DFT results

PBEsol on HSE06 geometries run on α-Al2O3 in R-3c, Y on Al's site next to a vacancy of O, charge +1, spin 1/2, about C1 symmetry, nucleus: O with 4 Al at 1.91 to 1.98 Å, 4.24 Å from the atom with the most spin finished: isotropic ¹⁷O hyperfine constant A_iso = -24.2 MHz, anisotropic ¹⁷O hyperfine coupling constant b (A∥ = a + 2b) = -4.12 MHz, ¹⁷O quadrupole coupling constant = 2.74 MHz, N↑ − N↓ in the atom's Voronoi cell = 0.033 electrons
r²SCAN on HSE06 geometries run on o-hafnium oxide in Pca21, defect pair of a Si substitutional on Hf and an Y substitutional on Hf, charge 0, spin 1/2, about C1 symmetry, nucleus: O with 3 Hf at 2.08 to 2.22 Å and 1 O at 2.19 Å, 2.19 Å from the atom with the most spin (remark: a lower, rearranged state exists; the electron may be partly the host's own; in a test radical the isotropic part was over 25% off the all-electron value) finished: isotropic ¹⁷O hyperfine constant A_iso = -78.5 MHz, anisotropic ¹⁷O hyperfine coupling constant b (A∥ = a + 2b) = -57.1 MHz
hybrid DFT (HSE06) run on ordered Hf0.5Zr0.5O2 in Pc, defect pair of a Ga substitutional on Hf and an O-site vacancy, polar orthorhombic phase, Hf and Zr in alternate (001) planes, charge +2, spin 1/2, on the O site with 2 Hf and 1 Zr at a mean 2.11 Å, about C1 symmetry, nucleus: O with 2 Zr at 2.13 to 2.45 Å and 2 Hf at 2.18 to 2.25 Å, 2.79 Å from the atom with the most spin finished: isotropic ¹⁷O hyperfine constant A_iso = -6.23 MHz, anisotropic ¹⁷O hyperfine coupling constant b (A∥ = a + 2b) = -5.46 MHz, ¹⁷O quadrupole coupling constant = -1.68 MHz, EFG asymmetry parameter η = 0.77, N↑ − N↓ in the atom's Voronoi cell = 0.028 electrons, l = 0 projected spin population in the atom's PAW sphere = 0.001 electrons
DD-PBE0 on HSE06 geometries run on monoclinic zirconia, defect pair of a Ca substitutional on Zr and an O-site vacancy, charge +1, spin 1/2, on the O site with 3 Zr at a mean 2.09 Å, about C1 symmetry, nucleus: O with 3 Zr at 2.05 to 2.22 Å, 2.53 Å from the atom with the most spin (remark: this charge is never the stable one) finished: isotropic ¹⁷O hyperfine constant A_iso = -18.4 MHz, anisotropic ¹⁷O hyperfine coupling constant b (A∥ = a + 2b) = -17.6 MHz, ¹⁷O quadrupole coupling constant = -1.95 MHz, N↑ − N↓ in the atom's Voronoi cell = 0.104 electrons
DD-PBE0 on HSE06 geometries run on beta-gallium oxide, Tc substitutional on Ga, charge +2, spin 1, on the Ga site with 6 O at a mean 2.00 Å, about C1 symmetry, nucleus: O with 2 Ga at 1.87 to 2.02 Å and 1 Tc at 1.95 Å, 1.95 Å from the atom with the most spin finished: isotropic ¹⁷O hyperfine constant A_iso = -5.80 MHz, anisotropic ¹⁷O hyperfine coupling constant b (A∥ = a + 2b) = -6.83 MHz, ¹⁷O quadrupole coupling constant = 4.79 MHz, N↑ − N↓ in the atom's Voronoi cell = 0.134 electrons
DD-PBE0 on HSE06 geometries run on α-quartz silica, defect pair of an Al substitutional on Si and a S substitutional on O, charge 0, spin 1/2, about C1 symmetry, nucleus: O with 2 Si at 1.59 to 1.62 Å, 3.02 Å from the atom with the most spin finished: isotropic ¹⁷O hyperfine constant A_iso = -3.71 MHz, anisotropic ¹⁷O hyperfine coupling constant b (A∥ = a + 2b) = -4.14 MHz, ¹⁷O quadrupole coupling constant = -5.46 MHz, N↑ − N↓ in the atom's Voronoi cell = 0.023 electrons